{"compound": "tetragonal Ca₄Ir₂InGaN₂", "space_group": "I4/mmm, tetragonal", "method": "GGA-PBEsol", "remark": "doubtful: the cell and its end members may not have kept one structure", "energy of mixing from Ca2IrInN and Ca2IrGaN in the P4/mmm structure [meV/atom]": 2.037}